Calculated properties

At the r²SCAN level, monoclinic PbSn₂Si (No. 11) shows a formation energy of 0.2 eV per atom.

At the PET-OMat-S (machine-learned potential) level, hexagonal AlTa₈TiC₆ (No. 187) shows a bulk modulus of 226 GPa.